With transition-state theory with Eckart tunneling on r²SCAN-D4//ωB97X-D3(BJ), we obtain for the gas-phase formation of Ta(CH3O)4Cl and SiH2ClOCH3 from Ta(CH3O)5 and SiH2Cl2 via ligand exchange (remark: not checked against measurements; overstated, as the saddle lies below the reactants) a base-10 logarithm of the limiting high-pressure rate constant k_∞ in cm³ molecule⁻¹ s⁻¹ at 100 °C of -12.5, a base-10 logarithm of the limiting high-pressure rate constant k_∞ in cm³ molecule⁻¹ s⁻¹ at 200 °C of -13.4, a base-10 logarithm of the limiting high-pressure rate constant k_∞ in cm³ molecule⁻¹ s⁻¹ at 300 °C of -13.9 and a base-10 logarithm of the limiting high-pressure rate constant k_∞ in cm³ molecule⁻¹ s⁻¹ at 400 °C of -14.2.
With transition-state theory with Eckart tunneling on CCSD(T)//ωB97X-D3(BJ), we obtain for the gas-phase conversion of PtF6 to PtBrF5 via protonolysis by HBr with release of HF (remark: the same calculation in ωB97M-V missed its lab check on rates; in ωB97M-V at 300 °C it's limited by collisions, so only an upper bound; overstated, as the saddle lies below the reactants; strong spin-orbit coupling is left out; its basis overbinds saddles with such heavy atoms, so the barrier is probably too low) a base-10 logarithm of the limiting high-pressure rate constant k_∞ in cm³ molecule⁻¹ s⁻¹ at 100 °C of -9.6, a base-10 logarithm of the limiting high-pressure rate constant k_∞ in cm³ molecule⁻¹ s⁻¹ at 200 °C of -9.5, a base-10 logarithm of the limiting high-pressure rate constant k_∞ in cm³ molecule⁻¹ s⁻¹ at 300 °C of -9.5 and a base-10 logarithm of the limiting high-pressure rate constant k_∞ in cm³ molecule⁻¹ s⁻¹ at 400 °C of -9.4.
Calculations on the gas-phase formation of NbHBr4 and SiHBrCl2 from NbBr5 and SiH2Cl2 via ligand exchange with transition-state theory with Eckart tunneling on r²SCAN-D4//ωB97X-D3(BJ) (remark: not checked against measurements) yield a base-10 logarithm of the limiting high-pressure rate constant k_∞ in cm³ molecule⁻¹ s⁻¹ at 100 °C of -24.6, a base-10 logarithm of the limiting high-pressure rate constant k_∞ in cm³ molecule⁻¹ s⁻¹ at 200 °C of -22.7, a base-10 logarithm of the limiting high-pressure rate constant k_∞ in cm³ molecule⁻¹ s⁻¹ at 300 °C of -21.4 and a base-10 logarithm of the limiting high-pressure rate constant k_∞ in cm³ molecule⁻¹ s⁻¹ at 400 °C of -20.5.
With transition-state theory with Eckart tunneling on ωB97M-V//ωB97X-D3(BJ), we obtain for the gas-phase formation of AlH2(C2H5) and SiH3CH2CH3 from AlH(C2H5)2 and SiH4 via ligand exchange (remark: not checked against measurements) a base-10 logarithm of the limiting high-pressure rate constant k_∞ in cm³ molecule⁻¹ s⁻¹ at 100 °C of -27.2, a base-10 logarithm of the limiting high-pressure rate constant k_∞ in cm³ molecule⁻¹ s⁻¹ at 200 °C of -24.4, a base-10 logarithm of the limiting high-pressure rate constant k_∞ in cm³ molecule⁻¹ s⁻¹ at 300 °C of -22.6 and a base-10 logarithm of the limiting high-pressure rate constant k_∞ in cm³ molecule⁻¹ s⁻¹ at 400 °C of -21.3.